Computed values

Crystal, Case, Method, Remark, Strain energy relative to the unstrained cell [meV per formula unit], Mean in-plane stress (positive for tension) [GPa]
Ba3Hf2O7 (Ruddlesden-Popper), "(001) film, ε_biax = -2%, Ccce", DFT-LDA, not checked against measurements, 150.4, -5.9
LaLuO3 perovskite, "(110) epitaxial film at a biaxial misfit strain of 0%, P-1 phase", r2SCAN+rVV10, not checked against measurements, 7.7, -0.1